{"formula": "[MoO(OH)(H2O)4]2+ in water", "case": "spin-1/2, in a distorted octahedral environment", "xc": "ωB97M-V/SMD//B3LYP-D4 with no outer waters", "intrinsic atomic orbital charge on Mo [e]": 1.86, "intrinsic atomic orbital charge on the hydroxide ligand [e]": -0.35, "mean intrinsic atomic orbital charge per water ligand [e]": 0.23, "intrinsic atomic orbital charge on the oxo ligand [e]": -0.43, "intrinsic atomic orbital charge on the most positive H [e]": 0.464, "spin population on Mo": 1.01}
{"formula": "[Mo(H2PO4)(H2O)5]2+ in water", "case": "octahedral, quartet, ligand bound by 1 phosphoryl O, protonated at phosphoryl O ×2; ligand, in any protonation state: phosphate", "xc": "ωB97M-V/SMD//B3LYP-D4 with no outer waters", "intrinsic atomic orbital charge on Mo [e]": 1.56, "intrinsic atomic orbital charge on the H2PO4 ligand [e]": -0.57, "mean intrinsic atomic orbital charge per water ligand [e]": 0.20, "intrinsic atomic orbital charge on the most positive H [e]": 0.451, "spin population on Mo": 2.87}
{"formula": "aqueous-phase [MoCl4(H2O)2]−", "case": "octahedral structure, 2S + 1 = 4", "xc": "ωB97M-V/SMD//B3LYP-D4 with no outer waters", "intrinsic atomic orbital charge on Mo [e]": 1.14, "mean intrinsic atomic orbital charge per Cl ligand [e]": -0.61, "mean intrinsic atomic orbital charge per water ligand [e]": 0.16, "intrinsic atomic orbital charge on the most positive H [e]": 0.434, "spin population on Mo": 2.82}
{"formula": "aqueous [MoO2(C3H4O3)(OH)(H2O)]⁻", "case": "distorted octahedral, singlet, ligand bound by 1 alcohol O and 1 carboxyl O; ligand, in any protonation state: L-lactate", "xc": "ωB97M-V/SMD//B3LYP-D4 with no outer waters", "intrinsic atomic orbital charge on Mo [e]": 1.86, "intrinsic atomic orbital charge on the L-lactate ligand [e]": -1.16, "mean intrinsic atomic orbital charge per oxo ligand [e]": -0.67, "intrinsic atomic orbital charge on the hydroxide ligand [e]": -0.44, "intrinsic atomic orbital charge on the water ligand [e]": 0.08, "intrinsic atomic orbital charge on the most positive H [e]": 0.422}
{"formula": "aqueous [MoF3(OH)3]²⁻", "case": "octahedral, triplet", "xc": "ωB97M-V/SMD//B3LYP-D4 with no outer waters", "remark": "a species may have a lower form", "intrinsic atomic orbital charge on Mo [e]": 1.78, "mean intrinsic atomic orbital charge per F ligand [e]": -0.70, "mean intrinsic atomic orbital charge per hydroxide ligand [e]": -0.56, "intrinsic atomic orbital charge on the most positive H [e]": 0.382, "spin population on Mo": 1.82}
{"formula": "aqueous [MoO3(C2O4)]²⁻", "case": "distorted trigonal bipyramidal, singlet, ligand bound by 2 carboxyl O; ligand, in any protonation state: oxalate", "xc": "ωB97M-V/SMD//B3LYP-D4 with no outer waters", "intrinsic atomic orbital charge on Mo [e]": 1.83, "intrinsic atomic orbital charge on the oxalate ligand [e]": -1.49, "mean intrinsic atomic orbital charge per oxo ligand [e]": -0.78}
{"formula": "aqueous [MoF4(OH)(H2O)]⁻", "case": "octahedral, triplet", "xc": "ωB97M-V/SMD//B3LYP-D4 with no outer waters", "intrinsic atomic orbital charge on Mo [e]": 1.84, "mean intrinsic atomic orbital charge per F ligand [e]": -0.64, "intrinsic atomic orbital charge on the hydroxide ligand [e]": -0.45, "intrinsic atomic orbital charge on the water ligand [e]": 0.18, "intrinsic atomic orbital charge on the most positive H [e]": 0.443, "spin population on Mo": 1.81}
{"formula": "aqueous [MoO(H2O2)(O2)2(H2O)]", "case": "roughly pentagonal bipyramidal, singlet, ligand bound by 4 O and 1 OH, protonated at O and coordinated O; ligand, in any protonation state: peroxide", "xc": "ωB97M-V/SMD//B3LYP-D4 with no outer waters", "intrinsic atomic orbital charge on Mo [e]": 1.83, "intrinsic atomic orbital charge on the H2O2 ligand [e]": 0.13, "mean intrinsic atomic orbital charge per O2 ligand [e]": -0.82, "intrinsic atomic orbital charge on the water ligand [e]": 0.19, "intrinsic atomic orbital charge on the oxo ligand [e]": -0.51, "intrinsic atomic orbital charge on the most positive H [e]": 0.455}
{"formula": "aqueous [MoOF3(OH)(H2O)]", "case": "distorted octahedral, singlet", "xc": "ωB97M-V/SMD//B3LYP-D4 with no outer waters", "intrinsic atomic orbital charge on Mo [e]": 2.11, "mean intrinsic atomic orbital charge per F ligand [e]": -0.52, "intrinsic atomic orbital charge on the oxo ligand [e]": -0.43, "intrinsic atomic orbital charge on the water ligand [e]": 0.12, "intrinsic atomic orbital charge on the hydroxide ligand [e]": -0.24, "intrinsic atomic orbital charge on the most positive H [e]": 0.440}
{"formula": "aqueous [MoO3(H3SiO4)2(H2O)]²⁻", "case": "distorted octahedral, singlet, ligand bound by 2 O, protonated at O ×6; ligand, in any protonation state: silicate", "xc": "ωB97M-V/SMD//B3LYP-D4 with no outer waters", "intrinsic atomic orbital charge on Mo [e]": 1.82, "mean intrinsic atomic orbital charge per H3SiO4 ligand [e]": -0.76, "intrinsic atomic orbital charge on the water ligand [e]": 0.04, "mean intrinsic atomic orbital charge per oxo ligand [e]": -0.79, "intrinsic atomic orbital charge on the most positive H [e]": 0.421}
{"formula": "[MoO2(C6H5O7)(OH)]²⁻(aq)", "case": "distorted octahedral, singlet, ligand bound by 1 alcohol O and 2 carboxyl O, protonated at carboxyl O; ligand, in any protonation state: citrate", "xc": "ωB97M-V/SMD//B3LYP-D4 with no outer waters", "intrinsic atomic orbital charge on Mo [e]": 1.85, "intrinsic atomic orbital charge on the citrate ligand [e]": -2.07, "mean intrinsic atomic orbital charge per oxo ligand [e]": -0.67, "intrinsic atomic orbital charge on the hydroxide ligand [e]": -0.44, "intrinsic atomic orbital charge on the most positive H [e]": 0.400}